Simulation summary

crystal	space group	case	theory	remark	result
Ti3Pd3GeSi2	P-62m	-1.2% biaxial strain in the (0001) plane	DFT-r2SCAN	-	lattice strain perpendicular to the (0001) planes 1.299 %
trigonal Mo4S3Se5	P3m1, No. 156	-1.6% equibiaxial strain in (0001)	PBE+D3(BJ)	-	atomic volume 18.3 Å³/atom
triclinic V4CuCaO12	P-1, No. 2	+1.5% equibiaxial strain in (001)	DFT-PBE	doubtful	hole effective mass (harmonic mean over directions) 3.661 m0
trigonal ZnHgCd2Te4	P3m1, No. 156	-	DFT-PBE	-	B0 36 GPa
trigonal TiCuS2	P-3m1, No. 164	-	DFT-PBE	-	atomic volume 15.3 Å³/atom
orthorhombic Ti2NbHfSi4	Pmmm, No. 47	-	DFT-PBEsol	-	DOS near EF (about ±0.2 eV) 0.555 states/eV per atom
monoclinic Au3NaS2	C2/m, No. 12	-	DFT-PBE	-	calculated band gap 1.10 eV
α-VSO5	P4/n, No. 85	FM spin arrangement	DFT-PBE	-	calculated band gap 0.72 eV
monoclinic AlGa2GdO6	Cm, No. 8	at the lattice parameters of InGa2AlO6	DFT-PBEsol	-	net magnetization 0.70 μB/atom
orthorhombic Nb2WZrHfN5	Imm2, No. 44	-	DFT-r2SCAN	-	DOS near EF (about ±0.2 eV) 0.333 states/eV per atom
tetragonal CdKSb	P4/nmm, No. 129	-3% (001) biaxial strain, out-of-plane dimension fixed	PET-MAD-S 1.6 (machine-learned potential)	-	min. optical phonon freq. at Γ (imag. as negative) 51.82 cm^-1
InSbSeTe2	R3m	-	PBE+D3(BJ)	-	atomic volume 29.0 Å³/atom
cubic GaW4Se8	F-43m, No. 216	at the lattice parameters of W4GaS8	DFT (LDA)	-	calculated band gap 0.00 eV
monoclinic Ag3PO4	C2/c, No. 15	-2% equibiaxial strain in (010)	DFT (LDA)	-	calculated smallest direct gap 0.955 eV
AuNi4In3	P-6m2	at 5 GPa	DFT-PBEsol	-	atomic volume 15.6 Å³/atom
trigonal VCoLiF6	P321, No. 150	-	PBE+U	-	formation energy -2.94 eV per atom